First-principles data

* cubic Cs2TeBr6(111)/hexagonal MoTe2(0001) stack: r2SCAN+rVV10 work of separation 0.247 J/m², shortest distance across 3.77 Å, interface dipole -0.160 eV
* P63/mmc Co(0001) on Fd-3m NdMg2(100): r2SCAN+rVV10 work of separation 2.75 J/m², shortest distance across 2.50 Å, contact potential 2.12 eV
* NaCl-type LiI(111)/rhombohedral YOF(0001) stack: r2SCAN+rVV10 work of separation 0.362 J/m², shortest distance across 1.86 Å, interface dipole 0.677 eV
* tetragonal Nb5Si3(100)/hexagonal MoP(10-10) stack: r2SCAN+rVV10 work of separation 3.65 J/m², shortest distance across 2.37 Å, contact potential -1.41 eV
* I4mm Pb2ZrTiO6(110) [perovskite (100)] on I4/mmm XeF2(101): r2SCAN+rVV10 work of separation 0.631 J/m², shortest distance across 2.21 Å, interface dipole 0.551 eV
* Pm-3m BaMoO3(100) on Fm-3m TiC(100), fit 2: r2SCAN+rVV10 work of separation 1.68 J/m², shortest distance across 2.10 Å, contact potential -1.66 eV
* rhombohedral CdCN2(11-20)/orthorhombic RuP2(010) stack, lattice match 2: r2SCAN+rVV10 work of separation 0.874 J/m², shortest distance across 1.71 Å, interface dipole -1.78 eV
* orthorhombic PtSi(100)/cubic BaF2(110) stack: r2SCAN+rVV10 (remark: this method failed a lab check: work of separation) work of separation 1.17 J/m²
* I4/mmm NbPd3(101) on Pm-3m FeNi3(110): r2SCAN+rVV10 work of separation 5.16 J/m², shortest distance across 2.36 Å, contact potential -0.840 eV
* R-3m KLaO2(0001) on Pna21 MgSiN2(100): r2SCAN+rVV10 work of separation 0.313 J/m², shortest distance across 3.00 Å, interface dipole -0.977 eV
* orthorhombic Sb2S3(100)/cubic ZnSe(110) stack: r2SCAN+rVV10 work of separation 0.264 J/m², shortest distance across 2.52 Å, interface dipole -0.940 eV
* β-TeO3(0001)/α-BaCu2Se2(001) stack: r2SCAN+rVV10 work of separation 2.69 J/m², shortest distance across 1.74 Å, interface dipole 3.44 eV
* cubic RuAl(100)/orthorhombic TiGe2(111) stack: r2SCAN+rVV10 work of separation 5.25 J/m², shortest distance across 2.40 Å, contact potential 0.0333 eV
* Fm-3m Pt(111) on P21 AsS2(100): r2SCAN+rVV10 (remark: this method failed a lab check: work of separation) work of separation 1.73 J/m²
* face-centered cubic Al(100)/tetragonal HgI2(001) stack, lattice match 2: r2SCAN+rVV10 (remark: this method failed a lab check: work of separation) work of separation 0.287 J/m²
* Fm-3m ScSb(100) on Pm-3m ScPt(110): r2SCAN+rVV10 work of separation 1.62 J/m², shortest distance across 2.69 Å, contact potential 0.558 eV